HISS run on Si vacancy near the SiO2/Si(001) interface (model 3), d = 7.6 Å into Si from interface 1, 4 bonded Si neighbours (remark: one site in one model; one charge is only metastable; the same calculation in HSE06 missed its lab check) finished: Et − Ev (+2/+1), Si = -0.14 eV